## Si, substitutional Cd (Cd_Si), net spin 3 μB at charge +1 and 2 μB at charge 0
r2SCAN results
remark: the spin is unsure; one charge would lose its carrier to a band
ΔQ (+1/0): 0.58 amu^½ Å
largest atom displacement on changing charge state, +1/0: 0.04 Å

## corundum (Al2O3), N at the O position (N_O), net spin 1 μB at charge +2 and 0 μB at charge +1
DD-r2SCAN results
remark: the spin is unsure
ΔQ (+2/+1): 1.77 amu^½ Å
largest atom displacement on changing charge state, +2/+1: 0.28 Å

## 4H-SiC in P63mc, hexagonal, Cl-C pair (Cl_C–C_i), on the hexagonal site of C, net spin 1 μB at charge 0 and 0 μB at charge -1
DD-r2SCAN results
remark: it has rearranged away from the named sites
ΔQ (0/-1): 0.84 amu^½ Å
largest atom displacement on changing charge state, 0/-1: 0.07 Å

## beta-Ga2O3 in C2/m, N on O's site next to a vacancy of Ga, on the Ga site with 4 O neighbours at a mean 1.84 Å and the O site with 3 Ga neighbours at a mean 1.87 Å, net spin 1 μB at charge -1 and 0 μB at charge -2, in a metastable form at charge -1
DD-r2SCAN results
remark: one charge is never the lowest (negative U)
ΔQ (-1/-2): 3.61 amu^½ Å
largest atom displacement on changing charge state, -1/-2: 0.27 Å

## GaN, P-F pair (P_N–F_i), net spin 0 μB at charge +1 and 1 μB at charge 0
HISS results
remark: one charge is never the lowest (negative U)
ΔQ (+1/0): 6.03 amu^½ Å
largest atom displacement on changing charge state, +1/0: 0.84 Å

## β-Si3N4 in P63/m, vacancy of Si next to interstitial H, net spin 0 μB at charge -1 and 1 μB at charge -2, in a metastable form at charge -1
DD-r2SCAN results
remark: a lower electronic state was found; one charge is never the lowest (negative U)
ΔQ (-1/-2): 0.76 amu^½ Å
largest atom displacement on changing charge state, -1/-2: 0.09 Å

## m-HfO2, W in an interstitial position (W_i), net spin 1 μB at charge +5 and 0 μB at charge +4
HSE06 results
remark: the spin is unsure; an unsure charge correction
ΔQ (+5/+4): 1.92 amu^½ Å
largest atom displacement on changing charge state, +5/+4: 0.09 Å

## bixbyite In2O3 in Ia-3, N on O's site next to a vacancy of In, on the In site with 6 O neighbours at a mean 2.19 Å, net spin 1 μB at charge +3 and 0 μB at charge +2
HISS results
remark: it has rearranged away from the named sites; one charge is never the lowest (negative U); the same atoms are lower as another defect
ΔQ (+3/+2): 3.12 amu^½ Å
largest atom displacement on changing charge state, +3/+2: 0.18 Å

## ZnO, Au at the Zn position (Au_Zn), net spin 1 μB at charge +2 and 0 μB at charge +1
HSE06 results
ΔQ (+2/+1): 2.27 amu^½ Å
largest atom displacement on changing charge state, +2/+1: 0.12 Å

## α-quartz SiO2, F-Mg pair (F_O–Mg_Si), net spin 1 μB at charge +2 and 0 μB at charge +1
r2SCAN results
remark: it has rearranged away from the named sites; the spin is unsure; one charge would lose its carrier to a band
ΔQ (+2/+1): 2.43 amu^½ Å
largest atom displacement on changing charge state, +2/+1: 0.26 Å

## tetragonal GeO2, vanadium at the Ge position, net spin 0 μB at charge +1 and 1 μB at charge 0
HSE06 results
ΔQ (+1/0): 1.83 amu^½ Å
largest atom displacement on changing charge state, +1/0: 0.10 Å

## AlN, Co at the Al position (Co_Al), net spin 4 μB at charge 0 and 3 μB at charge -1
r2SCAN results
ΔQ (0/-1): 0.77 amu^½ Å
largest atom displacement on changing charge state, 0/-1: 0.09 Å